Crystal; System; Theory; Remark; Result
a free-standing (100) film of 8 cation layers cut from tetragonal (P42/nmc) ZrO2; indexed on a 3.6 × 3.6 × 5.2 Å cell, with 3 × (O replaced by NH) on each face per 37 Å² cell; r2SCAN+rVV10; "not checked against measurements; it may have no barrier to the lower form; sensitive to the arrangement of H; only metastable; the k-mesh can miss a band edge"; "ionization potential (IP) at the face with the higher vacuum level 4.85 eV; ionization energy of the surface with the lower vacuum level 4.76 eV; EA (higher-vacuum-level surface) 1.22 eV; depth of the conduction band minimum below the lower of the two surface vacuum levels 1.13 eV; theoretical E_g (counting any surface states) 3.63 eV"
a free-standing (011) film of 8 cation layers cut from monoclinic (P21/c) HfO2; with 1 HCl taken up on each face per 37 Å² cell; r2SCAN+rVV10; "the same calculation in HSE06 missed its lab check; sensitive to the arrangement of H; the k-mesh can miss a band edge"; mean bulk-based ionization potential (IP) of the top and bottom surfaces 7.98 eV
a free-standing (-101) film of 7 cation layers cut from monoclinic (P21/c) Hf0.5Zr0.5O2; Hf and Zr in alternate planes, bare; one-shot HSE06 on r2SCAN+rVV10 orbitals and geometries; "not checked against measurements; the k-mesh can miss a band edge"; "E_vac − E_VBM averaged over both surfaces 7.50 eV; electron affinity averaged over both surfaces 1.80 eV; theoretical E_g (counting any surface states) 5.70 eV"
a free-standing (11-20) film of 6 cation layers cut from α (corundum, R-3c) Al2O3; indexed on a 4.8 × 4.8 × 13.0 Å cell, with 1 H2O taken up on each face per 36 Å² cell; one-shot HSE06 on r2SCAN+rVV10 orbitals and geometries; "not checked against measurements; sensitive to the arrangement of H; the k-mesh can miss a band edge"; "E_vac − E_VBM averaged over both surfaces 7.38 eV; electron affinity averaged over both surfaces 1.48 eV; theoretical E_g (counting any surface states) 5.90 eV"